Calculated properties

Task: estimate the GGA-PBEsol result for CdB2HfO6 (R-3) (at 4.5 GPa).
Answer: relative change in volume ΔV/V0 -3.036 %

Task: estimate the GGA-PBEsol result for Cd2ZnTe3 (I-4m2) (at 1 GPa).
Answer: relative change in volume ΔV/V0 -2.123 %

Task: estimate the GGA-PBE result for PbCaSn₂O₆ (P4/mmm) (external pressure of 16 GPa).
Answer: relative change in volume ΔV/V0 -8.480 %

Task: estimate the r2SCAN meta-GGA result for In2TeSe (P4/mmm) (at 6 GPa).
Answer: relative change in volume ΔV/V0 -9.668 %

Task: estimate the GGA-PBEsol result for GaVS₄ (Cmmm) (external pressure of 12 GPa).
Answer: relative change in volume ΔV/V0 -10.40 %

Task: estimate the GGA-PBE result for Ba₂BiTaO₆ (P4/mmm) (external pressure of 6 GPa).
Answer: relative change in volume ΔV/V0 -4.826 %

Task: estimate the GGA-PBEsol result for BaAl2SnO6 (P4/mmm) (at 16 GPa).
Answer: relative change in volume ΔV/V0 -7.408 %

Q: What does r2SCAN meta-GGA give for Ti₃Mo₃Al₂C₄ (P3m1) (external pressure of 2.5 GPa)?
A: The relative change in volume ΔV/V0 is -1.194 %.

Task: estimate the GGA-PBE result for YScAlN3 (I4mm) (at 12 GPa).
Answer: relative change in volume ΔV/V0 -6.069 %

Task: estimate the r2SCAN meta-GGA result for LaNi2Sn2 (I4/mmm) (at 2 GPa).
Answer: relative change in volume ΔV/V0 -1.976 %

Task: estimate the GGA-PBEsol result for TaMo₂CrN₄ (P3m1) (external pressure of 9 GPa) (remark: doubtful).
Answer: relative change in volume ΔV/V0 -2.307 %

Task: estimate the r2SCAN meta-GGA result for LuNbO₄ (P4̄m2) (external pressure of 7.5 GPa).
Answer: relative change in volume ΔV/V0 -3.626 %